DFT results

[r²SCAN+SOC] W-Ru-Co compound W2Ru3Co3 [P-6m2]: density of states within about 0.4 eV of the Fermi level = 0.822 states/eV per atom